Simulation summary

r²SCAN molecular dynamics predicts that the recoil ejection of H from the surface of HCl-modified H:Si(100)-(2×1) (0.8 added HCl/nm², originally one H per dimer atom) (kick along the outward normal to the H atom, which has 1 H-Si bond to the surface and lies 0.49 Å below the highest atom, 1.18 nm² cell at 0 K, one trajectory after a recoil of 3.693 eV) has a force pulling the H back (at 2.14 fs) of 2.92 eV/Å, a force pulling the H back (at 4.95 fs) of 2.38 eV/Å, a force pulling the H back (at 9.2 fs) of 0.79 eV/Å and a force pulling the H back (at 15.28 fs) of 0.32 eV/Å.
r²SCAN molecular dynamics gives the recoil ejection of H from the surface of rearranged form of amorphous SiO2 with OH (kick along the outward normal to the H atom, which has 1 H-O bond to the surface and is outermost, 1.45 nm² cell at 0 K, one trajectory after a recoil of 7.065 eV) (remark: a learned potential made the glass) a force pulling the H back (at 1.51 fs) of 4.70 eV/Å, a force pulling the H back (at 3.28 fs) of 5.38 eV/Å, a force pulling the H back (at 6.06 fs) of 2.43 eV/Å, a force pulling the H back (at 11.09 fs) of 0.56 eV/Å and a force pulling the H back (at 18.79 fs) of 0.07 eV/Å.